GFN1-xTB (tight binding) predicts that rhombohedral ordered GaP0.6As0.4 [R3m, rhombohedral] (remark: without LO-TO splitting) has a highest Γ-point phonon frequency of 335 cm^-1.

PET-MAD-S 1.6 (machine-learned potential) gives rhombohedral PbSnNCl [R3m, rhombohedral] (remark: without LO-TO splitting) a highest Γ-point phonon frequency of 401 cm^-1.

MACE-MPA-0 (machine-learned potential) gives trigonal Ge3C [P3m1, trigonal] (remark: without LO-TO splitting) a highest Γ-point phonon frequency of 571 cm^-1.

Stillinger-Weber (force field) predicts that CdHgSe2 [Pmn21] (remark: without LO-TO splitting) has a highest Γ-point phonon frequency of 249 cm^-1.